{"compound": "C6H7N3O3", "space_group": "P21/c", "system": "ε_biax = -0.8% in the (001) plane", "method": "r²SCAN", "remark": "doubtful", "harmonic average of the effective mass of holes over crystal directions [m₀]": 5.522}
{"compound": "ordered KTa0.75Nb0.25O3", "space_group": "Im-3m", "system": "ε_biax = +2% in the (111) plane", "method": "HSE", "computed minimum direct band gap [eV]": 3.197, "strain energy [meV atom⁻¹]": 11.49, "mean in-plane normal stress in the tension-positive convention [GPa]": 7.399}